compound; symmetry; case; theory; remark; result; experiment
AgIn₈ (1 1 0) surface; I4/mmm; thickness t = 13.9 Å; GGA-PBEsol; -; N(E) within ~0.2 eV of EF 0.425 states/eV per atom; -
Ti₂Au₂AlTl; P4̄m2; -; HSE; -; B0 124 GPa; -
scheelite-type SrMoO₄; I4₁/a; yttrium atom occupying a molybdenum lattice site (Y_{Mo}), Y doping level: 12.5%; r²SCAN; -; "net μ_spin per cell 3 μ_B; largest single-site spin moment (m_max) 0.635 μ_B"; -
W4Ni3; Cm; (010) surface, 5.3 Å film; WC; doubtful: the cells may differ in a second way, such as a distortion that only some of them made, so their differences needn't come from the stated change; work function Φ 3.92 eV; -
ZrTaIr₂ (1 1 0) surface; P4/mmm; thickness t = 10.5 Å; HSE; -; theoretical E_gap 0.00 eV; -
Y₂Nb₂C₃; P1̄; neutral interstitial nitrogen (Nᵢ), supercell size: 35 atoms; r²SCAN; -; maximum host-atom displacement 0.089 Å; -
Mg2Zn3S3O2; P1; -; HSE; -; E_f -1.49 eV/atom; -
Cr₅Mn; Cmmm; -; PET-OMat-S (machine-learned potential); -; E_f 0.01 eV/atom; -
SnSiGe₂; Pmc2₁; neutral antisite silicon on the tin sublattice (Si_{Sn}) (site 2 of 2), supercell size: 32 atoms; GGA-PBEsol; -; theoretical energy gap between occupied and unoccupied states 0.000 eV; -
WO₂; Fm3̄m; -; r²SCAN; -; E_f -1.53 eV/atom; WO2 (monoclinic, P21/c): formation enthalpy = -2.037 eV/atom (298 K)
Ga₄BAs₅; I4̄; neutral antisite gallium on the boron sublattice (Ga_{B}), supercell size: 40 atoms; r²SCAN; -; "average displacement of first-nearest-neighbor atoms away from the defect site 0.274 Å; maximum host-atom displacement 0.275 Å"; -
Cd₄SeTe₃; Pc; bismuth atom occupying a tellurium lattice site (Bi_{Te}) (site 2 of 3), 1-in-12 replacement; GGA-PBEsol; -; energy of substitution 1.79 eV; -